Pt$_{4}$Ti$_{2}$ZrSi$_{4}$ [Imm2] by r2SCAN => B$_{0}$ 197 GPa
ReMo$_{2}$TaSe$_{8}$ [Pmm2] by rVV10 (remark: doubtful: the cells may be in different spin or electronic states, so their differences needn't come from the stated change) => B$_{0}$ 49 GPa
Na$_{5}$HCl$_{4}$ [I4/mmm] by WC => B$_{0}$ 24 GPa
PbCd3Se4 [Pm] by MACE-MPA-0+D3(BJ) (machine-learned potential) => B$_{0}$ 25 GPa
In$_{4}$NiCoSc$_{6}$ [I4/mmm] by MACE-MPA-0 (machine-learned potential) => B$_{0}$ 74 GPa
Zn$_{3}$Sr$_{3}$SiGe$_{2}$ [R32] by HSE06 => B$_{0}$ 49 GPa
Ni$_{2}$PdTi$_{3}$ [P4/mmm] by PBEsol => B$_{0}$ 169 GPa
NbV3Cu8 [C2/m] by PET-OMat-S (machine-learned potential) => B$_{0}$ 160 GPa
Bi$_{2}$La$_{8}$AsP$_{3}$Te$_{2}$ [C2/m] by PET-OMAD-S (machine-learned potential) => B$_{0}$ 61 GPa
AgCo [P$\bar{3}$m1] by EAM (force field) => B$_{0}$ 143 GPa
InGa2PSb2 [Cm] by PBEsol => B$_{0}$ 55 GPa
Rh$_{2}$Cr [Cmcm] by MACE-MPA-0 (machine-learned potential) => B$_{0}$ 230 GPa
In$_{5}$AlRb$_{4}$ [I4mm] by MACE-MPA-0 (machine-learned potential) => B$_{0}$ 14 GPa
LaLu3Te2SeS [Pm] by PET-OMAD-S (machine-learned potential) => B$_{0}$ 64 GPa
Ti6TaCo5 [Immm] by r2SCAN (remark: doubtful) => B$_{0}$ 151 GPa
NbTa$_{2}$Se$_{6}$H$_{3}$ [Cm] by rVV10 => B$_{0}$ 53 GPa